Ca$_{2}$Si$_{3}$GeO$_{10}$ (P-1) by PBEsol -> static dielectric constant κ 10.8
Co$_{2}$Yb (Fd-3m), +2% isotropic strain within the (001) plane by LDA (remark: 4f levels left out) -> calculated electronic band gap 0.00 eV
Ni$_{3}$W (P6$_{3}$/mmc) by r2SCAN -> ρ$_{ph}$(300 K) in the ab plane 31.59 μΩ cm, phonon resistivity ρ$_{ph}$ parallel to c at room temperature 83.17 μΩ cm, EPC constant λ 0.429, electronic mean free path at room temperature 4.527 nm
Ni$_{2}$Zr$_{2}$Si (Immm) by r2SCAN -> density of states N(E) averaged over approximately E$_{F}$ ± 0.2 eV 0.774 states/eV per atom, intraband plasma frequency ω$_{p}$ (isotropic average) 3.992 eV, ⟨ρλ⟩ (orientational average) 11.64 10⁻¹⁶ Ω m²
RhInTe$_{2}$ (R-3m), with the lattice vectors of AuRhTe$_{2}$ by HSE06 -> density of states N(E) averaged over approximately E$_{F}$ ± 0.2 eV 0.349 states/eV per atom, mean carrier speed at the Fermi energy 6.724 10⁵ m/s
Zr2CoNi (P21/m), +0.5% biaxial strain in the (001) plane by SCAN+rVV10 -> density of states N(E) averaged over approximately E$_{F}$ ± 0.2 eV 0.810 states/eV per atom
KGeBi (R3m) by SG4 -> C$_{44}$ 13.05 GPa, Poisson's ratio (Hill) 0.247, v$_{L}$ (polycrystal) 2.919 km/s, speed of sound (shear waves, polycrystal) 1.692 km/s, Debye temperature from elastic constants 173.6 K
AlBAs$_{2}$ (R3m), +2% isotropic strain within the (0001) plane by PBEsol -> a-axis length 3.751 angstrom, unit-cell parameter c 18.48 angstrom, mass density 4.152 g/cc, ⟨d$_{NN}$⟩ 2.195 angstrom, minimum first-shell distance around Al 2.378 angstrom, d$_{max}$ from Al to its first coordination shell 2.466 angstrom